rev-vdW-DF2 predicts that HfW2C2 (R-3m) has a near-Fermi-level density of states (DOS, window half-width ≈ 0.4 eV) of 0.421 states/eV per atom.
DFT-r2SCAN predicts that SrMgCu10 (Pmmm) has a near-Fermi-level density of states (DOS, window half-width ≈ 0.4 eV) of 0.336 states/eV per atom.
PET-OMat-S (machine-learned potential) gives NbCrB8 (C2/m) a volume per atom of 8 Å^3/atom.
RS-DDH gives Zn4P6N12S (I-43m) a calculated widest DOS gap near the Fermi level E_F of 6.452 eV and a calculated HOMO-LUMO gap of 6.452 eV.